Computed values

Within PET-OMat-S (machine-learned potential), β-Cr₂N (+3% [1-100] uniaxial strain) is found to have an energy relative to the unstrained cell of 6.129 meV/atom and a uniaxial stress, positive in tension of 6.697 GPa. Ni₂RuGe₄ (space group R-3m) was studied in DFT (PBEsol), where its density of states within about 0.2 eV of the Fermi level equals 0.495 states/eV per atom. La2AuCdSi2 (space group P-6m2) was studied in DFT (PBEsol), where its density of states within about 0.2 eV of the Fermi level equals 0.853 states/eV per atom. Within DFT (PBEsol), LaLuO3 (space group Pnma) (-3.6% biaxial strain in the (100) plane) is found to have a volume of 13.8 Å³ per atom.